r²SCAN on HSE06 geometries predicts that W incorporated on the Hf sublattice neighboring La incorporated on the Hf sublattice in monoclinic hafnium dioxide in P2₁/c (charge 0, spin 1/2, about C1 symmetry, nucleus: Hf with 7 O at 2.04 to 2.39 Å, 3.47 Å from the atom with the most spin) (remark: hardly checked against measurements for such a metal; the isotropic part lacks core polarization) has an A_iso(¹⁷⁷Hf) of 6.41 MHz and a dipolar ¹⁷⁷Hf hyperfine coupling constant T (A∥ = a_iso + 2T) of 0.60 MHz.